MgAlNbWN4 (P3m1), (0001) surface by r2SCAN meta-GGA -> surface energy 2.4 J/m²
Li<sub>2</sub>RuNbO<sub>6</sub> (lithium ruthenium niobium oxide) (R3), (10-11) surface by r2SCAN meta-GGA -> surface energy 1.3 J/m²